Calculated properties

r²SCAN predicts that Pr3CoGe2 [Pnma, No. 62] has a ΔEf of -0.68 eV per atom.

r²SCAN predicts that KCuUS4 [P-1, No. 2] has a ΔEf of -1.24 eV per atom.